Formula & Symmetry & Case & Functional & Computed paramagnetic-phase band gap from dynamical mean-field theory [eV] & Largest long-lived local moment along one axis in paramagnetic DMFT [μ_B] & Maximum instantaneous local moment along a single axis (DMFT) [μ_B] \\
\hline
MnBe & Pm-3m & double counting: fixed, kelvin: 600 & PBEsol+DMFT at 600 K with a fixed double counting, paramagnetic & 0.0 & 2.3 & 2.75 \\